LDA (VWN) gives CoIr4NiSi4 in P-3m1 (1 + 1 superlattice) a density of states N(E) averaged over approximately E_F ± 0.4 eV of 0.368 states/eV per atom.

LDA gives LaZrCo2SiGe in P2/m (1 + 1 superlattice) a calculated energy band gap of 0.00 eV.